Computed values

With r2SCAN, we obtain for a Ga vacancy near the Si$_{3}$N$_{4}$ interface on both polar faces of Al$_{0.25}$Ga$_{0.75}$N (3.2 Å from interface 1 toward the Al$_{0.25}$Ga$_{0.75}$N bulk, metal-polar (0001) Al$_{0.25}$Ga$_{0.75}$N/Si$_{3}$N$_{4}$ boundary, bonds to 4 N) (remark: one site in one model; shallow levels aren't counted; the defect moves or rebonds away from this site) an equilibrium charge state with E$_{F}$ = E$_{VBM}$ of Al$_{0.25}$Ga$_{0.75}$N of 3 e and a lowest-energy charge state with the Fermi level at the Al$_{0.25}$Ga$_{0.75}$N CBM of -3 e.

Calculations on a Ga vacancy near the SiO$_{2}$ interface on both polar faces of Al$_{0.25}$Ga$_{0.75}$N (3.9-Å depth in Al$_{0.25}$Ga$_{0.75}$N relative to interface 2, (000$\bar{1}$) (N-polar) Al$_{0.25}$Ga$_{0.75}$N face adjoining SiO$_{2}$, bonded to 4 N atoms) with TASK (remark: one site in one model; shallow levels aren't counted; the defect moves or rebonds away from this site) yield an equilibrium charge state with E$_{F}$ = E$_{VBM}$ of Al$_{0.25}$Ga$_{0.75}$N of 3 e and a lowest-energy charge state with the Fermi level at the Al$_{0.25}$Ga$_{0.75}$N CBM of -3 e.